Formula, Space group, Functional, Result
tetragonal Pd2MgTb2, P4/mbm, r2SCAN, electron occupation of the 5d subshell per terbium atom 2.2; occupied Tb 5d band center relative to the Fermi level -2.29 eV; electron occupation of the 4d subshell per palladium atom 9.3; occupied Pd 4d band center relative to the Fermi level -3.52 eV
monoclinic V4CaO6, P21/m, r2SCAN+U, "electron occupation of the 3d subshell per vanadium atom 3.4; vanadium 3d band centre (filled states only, valence band top at zero) -2.49 eV; electron occupation of the 2p subshell per oxygen atom 5.1; oxygen 2p band centre (filled states only, valence band top at zero) -5.35 eV"
triclinic MoAg2CsCl8, P-1, r2SCAN+U+rVV10, electron occupation of the 5p subshell per cesium atom 6.0; occupied Cs 5p band center relative to the Fermi level -6.78 eV; electron occupation of the 4d subshell per silver atom 9.7; occupied Ag 4d band center relative to the Fermi level -2.52 eV; electron occupation of the 4d subshell per molybdenum atom 4.4; electron occupation of the 3p subshell per chlorine atom 5.4
orthorhombic GaTi3B4, Pmmm, r2SCAN, electron occupation of the 2p subshell per boron atom 2.6; occupied B 2p band center relative to the Fermi level -5.03 eV
BaAu2, I41/amd, r2SCAN, electron occupation of the 5p subshell per barium atom 6.0; occupied Ba 5p band center relative to the Fermi level -14.11 eV; electron occupation of the 5d subshell per gold atom 9.8; occupied Au 5d band center relative to the Fermi level -4.47 eV
cubic rubidium hexabromotitanate(IV) (Rb2TiBr6), Fm-3m, r2SCAN+rVV10, "electron occupation of the 4p subshell per rubidium atom 6.0; rubidium 4p band centre (filled states only, valence band top at zero) -9.40 eV; electron occupation of the 3d subshell per titanium atom 2.5; electron occupation of the 4p subshell per bromine atom 5.5; bromine 4p band centre (filled states only, valence band top at zero) -1.62 eV"
orthorhombic Zn8Ru3Y3, Immm, r2SCAN, electron occupation of the 4d subshell per yttrium atom 2.6; occupied Y 4d band center relative to the Fermi level -2.26 eV; electron occupation of the 4d subshell per ruthenium atom 7.6; occupied Ru 4d band center relative to the Fermi level -2.33 eV; electron occupation of the 3d subshell per zinc atom 9.9; occupied Zn 3d band center relative to the Fermi level -7.40 eV
trigonal Ti2PaBa3O9, P-3m1, r2SCAN, electron occupation of the 5p subshell per barium atom 5.9; occupied Ba 5p band center relative to the Fermi level -13.73 eV; electron occupation of the 6d subshell per protactinium atom 1.7; occupied Pa 6d band center relative to the Fermi level -5.91 eV; electron occupation of the 5f subshell per protactinium atom 1.6; occupied Pa 5f band center relative to the Fermi level -4.83 eV